DFT results

When TiNb6Mo5 (Cmmm) is calculated with r²SCAN, the ε1 at 633 nm is -2.3 and the ε2 at 633 nm is 23. We ran r²SCAN on Ti2CuAl3 (R-3m, #166) and found that its ε1 at 633 nm is -0.41 and its ε2 at 633 nm is 20. When Ga4Al (P4/mmm, #123) is calculated with r²SCAN, the ε1 at 633 nm is -38 and the ε2 at 633 nm is 20. We ran r²SCAN on SrYPd4In2 (P-6m2, #187) and found that its ε1 at 633 nm is -5.0 and its ε2 at 633 nm is 9.7.